DFT results

formula  symmetry  system  theory  remark  top zone-centre optical mode [1/cm]
Heusler NbRu2Al  -  uniaxially strained by +0.8% along [001]  DFT (PBEsol)  without LO-TO splitting  307
CsFeF6  R-3m  on the lattice of FrFeF6  HSE06 hybrid DFT  without LO-TO splitting  684
Na2CsNbO4  I-42m  -3% biaxial strain in the (001) plane, other dimensions held  HISS  without LO-TO splitting  870
Sb2OSe2  No. 12  -  HSE06+D3(BJ)  without LO-TO splitting  612